Crystal	Symmetry	Theory	N(EF) [per eV per atom]
titanium arsenide (Ti2As)	#62	DFT-r2SCAN	0.78
platinum zinc silicide (Pt6Zn5Si)	#71	DFT-r2SCAN	0.20
Sr2GaSn3	Pmm2	DFT-r2SCAN	0.37
Mg-Mn-Bi compound Mg14MnBi	#38	DFT-r2SCAN	0.37
potassium manganese hafnium sulfide (KMnHfS3)	#63	DFT-r2SCAN	0.21
Zr2SbSe6	C2/m	r²SCAN+rVV10	0.25
Cs3Na2ScF9	P-3m1	DFT-r2SCAN	0.35
La-Cu-Au compound La2Cu3Au	#69	DFT-r2SCAN	0.58
Ni-Rh-Pd compound NiRhPd	#8	DFT-r2SCAN	1.04
barium zinc silicide (BaZnSi)	#47	DFT-r2SCAN	0.37
titanium copper phosphide (TiCu2P2)	#164	DFT-r2SCAN	0.18
LaRh3Ge2	Imma	DFT-r2SCAN	0.16
trinickel carbide	#167	DFT-r2SCAN	0.67
lanthanum yttrium scandium telluride (La3Y2ScTe6)	#12	r²SCAN+rVV10	0.66
Mg-Rh-Zn compound MgRh2Zn2	#127	DFT-r2SCAN	0.30
As3C3Ti4Zr2	#15	DFT-r2SCAN	0.70
scandium rhodium phosphide (Sc3Rh4P4)	#71	DFT-r2SCAN	0.38
silver tin telluride (AgSnTe3)	#12	r²SCAN+rVV10	0.16
spinel nickel cobalt sulphide	-	DFT-r2SCAN	0.42
Ti-Ir-In compound Ti5Ir6In	#65	DFT-r2SCAN	0.57
Zr-Fe-Ir compound Zr5Fe4Ir	#123	DFT-r2SCAN	0.73
Ta-Nb-Pd compound Ta7Nb2Pd	#2	DFT-r2SCAN	0.95
SbTe2Y3	#71	r²SCAN+rVV10	0.47
Co-Au-Zn compound CoAu4Zn5	#123	DFT-r2SCAN	0.21
SbTeY2	#160	r²SCAN+rVV10	0.66
La3OPSb	#11	r²SCAN+rVV10	0.42
Ba-Pd-Cu compound Ba2Pd2Cu	#71	DFT-r2SCAN	0.38
strontium nickel germanide (Sr3Ni2Ge3)	#63	DFT-r2SCAN	0.72
lanthanum palladium phosphide (La2Pd8P)	#38	DFT-r2SCAN	0.39
anticotunnite dimagnesium silicide	-	DFT-r2SCAN	0.12
Pd-Pt-Cu compound Pd2Pt5Cu	#139	DFT-r2SCAN	1.06
Br12La7Sb	#148	r²SCAN+rVV10	0.37